Simulation summary

| compound | system | theory | remark | gallium-bromine distance in the transition-state geometry, for the bond that forms [Å] | Br-H separation at the saddle point (bond broken in the reaction) [Å] | lower bound on ν‡, the imaginary frequency at the saddle point [cm^-1] |
|---|---|---|---|---|---|---|
| clean GaP(110) surface | etch step *GaBr2 + HBr(g) → *GaBr2-Br + H (on 1 P), where Br is shared with Ga (HBr splitting its H-Br bond; once the site has reacted with 2 HBr), 1.25 nm² cell | r2SCAN+rVV10 | the saddle covers only a later part of the step | 3.24 | 3.14 | 86 |